Computed values

Compound, System, Functional, Remark, Result
one F atom filling a single Ni vacancy 4.3 Å beneath the Al-terminated (100) facet of NiAl, off-site relaxation of F, BEEF-vdW on rescaled rev-vdW-DF2 geometries, the same calculation in rev-vdW-DF2 missed its lab check on pure metals; the clean slab may be magnetic, "substitution energy (F taken from gaseous HF minus ½ H2, Ni returned to ferromagnetic solid Ni) 1.69 eV"
F in place of one Al atom in the top plane of the Al-terminated Al3Ti(110) surface, F relaxes off the site, BEEF-vdW on rescaled rev-vdW-DF2 geometries, the same calculation in rev-vdW-DF2 missed its lab check on pure metals, "substitution energy (F taken from gaseous HF minus ½ H2, Al returned to solid Al) -0.56 eV; segregation energy (from the like site 5.4 Å deep, negative if this site is favored) -2.81 eV"
Mo(110) slab with a single Zr-for-Mo substitution at 2.1 Å depth, -, rev-vdW-DF2, this method missed its lab check on pure metals, "substitution energy (Zr taken from solid Zr, Mo returned to solid Mo) -0.18 eV; segregation energy (from the like site 4.4 Å deep, negative if this site is favored) 0.07 eV"
substitutional B on one Si site 0.5 Å below the Si-terminated (112) surface of tetragonal WSi2, -, r2SCAN+rVV10 on rescaled rev-vdW-DF2 geometries, the same calculation in rev-vdW-DF2 missed its lab check on pure metals, "substitution energy (B taken from gaseous BH3 minus 3/2 H2, Si returned to solid Si) -0.27 eV; segregation energy (from the like site 4.4 Å deep, negative if this site is favored) -0.99 eV"
Ge in place of one Si atom 4.6 Å below the Si/Ti-terminated C54-TiSi2(131) surface, axes a < b < c, rev-vdW-DF2, this method missed its lab check on pure metals, "substitution energy (Ge taken from solid Ge, Si returned to solid Si) 0.27 eV"
Ti(0001) slab with a single I-for-Ti substitution at 2.2 Å depth, -, RPBE on rescaled rev-vdW-DF2 geometries, "the same calculation in rev-vdW-DF2 missed its lab check on pure metals; magnetic, but relaxed without spin", "substitution energy (I taken from gaseous HI minus ½ H2, Ti returned to solid Ti) 1.66 eV"
Ga in place of one Si atom 4.9 Å below the Ni/Si-terminated NiSi(111) surface, axes b < a < c, RPBE on rescaled rev-vdW-DF2 geometries, the same calculation in rev-vdW-DF2 missed its lab check on pure metals, "substitution energy (Ga taken from gaseous GaH3 minus 3/2 H2, Si returned to solid Si) -0.90 eV"
As in place of one Si atom in the top plane of the Co/Si-terminated CoSi(100) surface, -, r2SCAN+rVV10 on rescaled rev-vdW-DF2 geometries, the same calculation in rev-vdW-DF2 missed its lab check on pure metals; the slab may have a lower magnetic state; the clean slab may be magnetic, "substitution energy (As taken from gaseous AsH3 minus 3/2 H2, Si returned to solid Si) -0.71 eV"
substitutional Sn at a lattice site 0.7 Å below the stepped Rh(211) surface, -, BEEF-vdW on rescaled rev-vdW-DF2 geometries, the same calculation in rev-vdW-DF2 missed its lab check on pure metals, "substitution energy (Sn taken from solid α-Sn, Rh returned to solid Rh) -1.94 eV; segregation energy (from the like site 4.5 Å deep, negative if this site is favored) -1.44 eV"
Ir(111) slab with a single B-for-Ir substitution at 4.4 Å depth, off-site relaxation of B, rev-vdW-DF2, this method missed its lab check on pure metals, "substitution energy (B taken from gaseous BH3 minus 3/2 H2, Ir returned to solid Ir) 0.70 eV"
Pt-doped W(100) (one substitutional Pt in the topmost layer), -, BEEF-vdW on rescaled rev-vdW-DF2 geometries, the same calculation in rev-vdW-DF2 missed its lab check on pure metals, "substitution energy (Pt taken from solid Pt, W returned to solid W) -1.53 eV; segregation energy (from the like site 4.6 Å deep, negative if this site is favored) -2.38 eV"
N substituting for one Si atom at a depth of 2.7 Å in Si-terminated IrSi(011), "lattice parameters b < a < c, N moves off the lattice site on relaxation", r2SCAN+rVV10 on rescaled rev-vdW-DF2 geometries, the same calculation in rev-vdW-DF2 missed its lab check on pure metals, "substitution energy (N taken from gaseous NH3 minus 3/2 H2, Si returned to solid Si) 4.69 eV; segregation energy (from the like site 4.5 Å deep, negative if this site is favored) -0.82 eV"
Br in place of one Ni atom 3.8 Å below the Ni-terminated δ-Ni2Si(100) surface, "axes b < a < c, Br relaxes off the site", BEEF-vdW on rescaled rev-vdW-DF2 geometries, the same calculation in rev-vdW-DF2 missed its lab check on pure metals; the clean slab may be magnetic, "substitution energy (Br taken from gaseous HBr minus ½ H2, Ni returned to ferromagnetic solid Ni) 4.78 eV"
one H atom replacing one Al atom 4.7 Å under the Al-terminated (001) face of theta-phase CuAl2, "H sits at the side of the vacancy, whose formation is included", BEEF-vdW on rescaled rev-vdW-DF2 geometries, the same calculation in rev-vdW-DF2 missed its lab check on pure metals, "substitution energy (H taken from gaseous ½ H2, Al returned to solid Al) 1.47 eV"
Ru substituting for one Si atom at a depth of 5.1 Å in Si-terminated PtSi(011), "lattice parameters b < a < c, Ru moves off the lattice site on relaxation", BEEF-vdW on rescaled rev-vdW-DF2 geometries, the same calculation in rev-vdW-DF2 missed its lab check on pure metals, "substitution energy (Ru taken from solid Ru, Si returned to solid Si) 2.32 eV"
Al/Ir-terminated (110) face of IrAl with one niobium atom substituted at a top-layer aluminum site, -, RPBE on rescaled rev-vdW-DF2 geometries, the same calculation in rev-vdW-DF2 missed its lab check on pure metals, "substitution energy (Nb taken from solid Nb, Al returned to solid Al) 0.84 eV; segregation energy (from the like site 4.4 Å deep, negative if this site is favored) -0.70 eV"
Ge in place of one Ru atom 2.3 Å below the Ru(10-11) surface, -, rev-vdW-DF2, this method missed its lab check on pure metals, "substitution energy (Ge taken from solid Ge, Ru returned to solid Ru) 0.46 eV; segregation energy (from the like site 4.4 Å deep, negative if this site is favored) 0.18 eV"
Hf substituting for one Si atom at a depth of 4.6 Å in Si-terminated NiSi2(111), -, r2SCAN+rVV10 on rescaled rev-vdW-DF2 geometries, the same calculation in rev-vdW-DF2 missed its lab check on pure metals, "substitution energy (Hf taken from solid Hf, Si returned to solid Si) 0.27 eV"
Ta(110) slab with a single Mg-for-Ta substitution at 4.6 Å depth, -, rev-vdW-DF2, this method missed its lab check on pure metals, "substitution energy (Mg taken from solid Mg, Ta returned to solid Ta) 1.07 eV"
Mn in place of one Al atom 4.7 Å below the Al(111) surface, -, BEEF-vdW on rescaled rev-vdW-DF2 geometries, the same calculation in rev-vdW-DF2 missed its lab check on pure metals, "substitution energy (Mn taken from a free Mn atom, Al returned to solid Al) -3.84 eV"
substitutional rhodium on an nickel site in a-Ni50Ta50, mean value over the sites sampled, PBEsol on r2SCAN geometries, not checked against measurements; a learned potential made the glass; only 2 sites gave a value, substitution energy (against bulk Rh and bulk Ni) -0.22 eV
B in place of one Si atom 2.1 Å below the Sc-terminated ScSi(010) surface, axes c < a < b, BEEF-vdW on rescaled rev-vdW-DF2 geometries, "the same calculation in rev-vdW-DF2 missed its lab check on pure metals; run without spin, though it may be magnetic", "substitution energy (B taken from gaseous BH3 minus 3/2 H2, Si returned to solid Si) 0.04 eV"
N-doped Nb(110) (one substitutional N in the topmost layer), off-site relaxation of N, BEEF-vdW on rescaled rev-vdW-DF2 geometries, the same calculation in rev-vdW-DF2 missed its lab check on pure metals, "substitution energy (N taken from gaseous NH3 minus 3/2 H2, Nb returned to solid Nb) -0.32 eV; segregation energy (from the like site 4.6 Å deep, negative if this site is favored) -1.33 eV"
one Zn atom filling a single Ta vacancy 0.8 Å beneath the Si-terminated (10-12) facet of TaSi2, off-site relaxation of Zn, BEEF-vdW on rescaled rev-vdW-DF2 geometries, the same calculation in rev-vdW-DF2 missed its lab check on pure metals, "substitution energy (Zn taken from solid Zn, Ta returned to solid Ta) 1.57 eV; segregation energy (from the like site 4.2 Å deep, negative if this site is favored) -2.18 eV"